First-principles data

1. orthorhombic LaSn (Cmcm), at the r2SCAN equilibrium geometry, lattice constants ordered c < a < b: r2SCAN + Boltzmann transport with a constant mean free path (remark: this method missed its lab check; so anisotropic that a polycrystal's value can lie far from the mean) normal Hall coefficient at 295 K (low field along a, negative for n-type conduction) 1.26 ×10⁻¹⁰ m³/C, ordinary R$_H$ (B ∥ b, B → 0, 295 K) 4.40 ×10⁻¹⁰ m³/C, ordinary part of the weak-field Hall coefficient at 295 K for H//c (R$_H$ < 0 if electron-like) 2.93 ×10⁻¹⁰ m³/C, direction-averaged ordinary low-field Hall coefficient R$_H$ at 295 K (negative for electrons) 2.86 ×10⁻¹⁰ m³/C
2. gas-phase dissociative electron attachment e⁻ + La(iPr-fmd)2 → La(iPr-fmd)⁻ + iPr-fmd, iPr-fmd: N,N'-diisopropylformamidinato: ωB97M-V//ωB97X-D3(BJ) (remark: not checked against measurements) thermodynamic threshold energy at 0 K 4.48 eV